Calculated properties

AuIn4 (space group Ccce) | PBEsol+D3(BJ) (remark: doubtful: it includes the strain energy of another functional's geometry) | formation energy -0.07 eV/atom
MgYCu3Ag (space group R3m) | optB86b-vdW (remark: doubtful: it includes the strain energy of another functional's geometry) | formation energy -0.22 eV/atom
ordered CdS$_{0.6}$Te$_{0.4}$ (space group #119) | hybrid DFT (HSE06) | formation energy -0.68 eV/atom
Sr$_{2}$NaLaIr (space group #123) | AM05 | formation energy -0.15 eV/atom
ordered Cd$_{0.8}$Hg$_{0.2}$Se$_{0.4}$Te$_{0.6}$ (space group #160) | DFT-PBEsol | formation energy -0.39 eV/atom
ordered Ag$_{2}$In$_{0.5}$Ga$_{0.5}$O$_{4}$ (space group #82) | DFT (r2SCAN) | formation energy -0.64 eV/atom
Ga$_{2}$AlSbTe$_{3}$ (space group #8) | hybrid DFT (HSE06) | formation energy -0.40 eV/atom
PdGeSe$_{4}$ (space group #10) | HSE06+D3(BJ) | formation energy -0.27 eV/atom
LaYPtZn (space group #38) | DFT-PBEsol | formation energy -0.71 eV/atom
Sc4LaBi3O12 (space group P1) | DFT (r2SCAN) | formation energy -2.86 eV/atom
LiIn$_{2}$AsS$_{2}$ (space group #119) | DFT (r2SCAN) | formation energy -0.87 eV/atom
Fr2K2OBr2 (space group I4/mmm) | r2SCAN+D3(BJ)-ATM | formation energy -1.75 eV/atom
Li$_{9}$NTe$_{3}$ (space group #221) | DFT (r2SCAN) | formation energy -0.97 eV/atom
GdGa$_{3}$O$_{6}$ (space group #146) | DFT-PBEsol | formation energy -2.27 eV/atom
NaAgMgSnS$_{4}$ (space group #82) | vdW-DF3-opt2 | formation energy -0.84 eV/atom
Ga$_{2}$AlNAs$_{2}$ (space group #119) | DFT (r2SCAN) | formation energy -0.31 eV/atom